When the (11-20) surface of KBiTe2 (R-3m) (4.5 Å film) is calculated with HSE06, the calculated minimum vertical band gap is 2.408 eV.

When the neutral Cl vacancy in Fr2AgInCl6 (#225) (40-atom cell) is calculated with r2SCAN (remark: doubtful: the moment doesn't fit the electron count, so bands are partly filled on this k-mesh), the total magnetic moment per cell is 0.750 μB and the maximum atom-resolved spin moment is 0.205 μB.

We ran rSCAN on FeO (Fm-3m) and found that its calculated VBM–CBM gap is 0.00 eV.

When CaAgGe2 (#11) is calculated with HSE06 (remark: doubtful: it includes the strain energy of another functional's geometry), the ΔH_f is -0.34 eV per atom.

When a neutral Mn vacancy in HfMn4Al (F-43m) (24-atom cell) is calculated with r2SCAN (remark: doubtful), the near-Fermi-level density of states (DOS, window half-width ≈ 0.4 eV) is 0.812 states/eV per atom, the spin polarization around the Fermi energy is -17.79 %, the total magnetic moment per cell is 16.11 μB and the maximum atom-resolved spin moment is 2.746 μB.

We ran r2SCAN on substitutional F on the O site in LiNbO3-type nickel titanate (1 in 24) (remark: not the ground state) and found that its lattice parameter a is 5.014 angstrom, its cell parameter along the c axis is 13.85 angstrom, its average of the 4 shortest interatomic distances from the doping site is 2.143 angstrom and its relative change in volume per atom is 0.672 %.

When the Sr2Cu (110) surface (#139) (8.0 Å film) is calculated with PBEsol, the calculated VBM–CBM gap is 0.00 eV.

We ran r2SCAN on the Pd6Sb2P (10-10) surface (#189) (18.0 Å film) and found that its calculated VBM–CBM gap is 0.00 eV.

When PuZnGa (#74) is calculated with r2SCAN, the magnetic moment is 1.86 μB/atom.

We ran SevenNet-0+D3(BJ) (machine-learned potential) on ordered HMg0.5Hg0.5OF (#6) and found that its Debye temperature Θ_D from the average sound velocity is 295.3 K.

We ran LDA on a neutral Rb vacancy in Rb2KMnF6 (I4/m) (30-atom cell, from the pure elements) (remark: doubtful: it includes the strain energy of another functional's geometry) and found that its energy of formation is 3.54 eV.

When LaNiGeN (#129) is calculated with PBEsol, the near-Fermi-level density of states (DOS, window half-width ≈ 0.2 eV) is 0.508 states/eV per atom, the arithmetic mean of the Voigt and Reuss shear moduli is 62.52 GPa, the Hill-averaged Young's modulus is 163.1 GPa, the C11 is 189.4 GPa, the C12 is 101.4 GPa and the C13 is 104.5 GPa.